When PrPS (space group Pnma) is calculated with HSE (remark: 4f levels left out), the calculated band gap is 0.75 eV.

When hexagonal W3MoSe8 (space group No. 187) is calculated with r2SCAN+rVV10, the magnetic moment per atom is 0.00 μB/atom.

When CdTe is calculated with r²SCAN, the G is 14 GPa and the E-modulus is 38 GPa. In the lab, it shows a shear modulus of 13.9 GPa (polycrystal) and a Young's modulus of 37 GPa (zincblende).

When clinopyroxene CaCoSi2O6 is calculated with r2SCAN+U, the thermal-conductivity-weighted median phonon mean free path Λ50 at room temperature (Boltzmann transport, r2SCAN with Hubbard U) is 22.4 nm, the four-phonon contribution to the total scattering rate of heat-carrying phonons at room temperature (BTE, r2SCAN+U) is 7.2 % and the enhancement of lattice thermal conductivity by isotopic purification at room temperature (r2SCAN+U) is 0.46 %.

We ran r2SCAN+rVV10 on rhombohedral SnSbTe3 (space group No. 160) and found that its G is 10 GPa and its E-modulus is 26 GPa.

When monoclinic Sc4SiTe3 (space group No. 13) is calculated with r²SCAN, the G is 41 GPa and the E-modulus is 101 GPa.

We ran QSGW on Rb3Au3As2 (space group R-3m) and found that its minimum vertical gap Eg,dir in qsGW is 2.67 eV.

We ran r²SCAN on tetragonal NbNiSi2 (space group No. 129) and found that its enthalpy of formation is -0.59 eV/atom.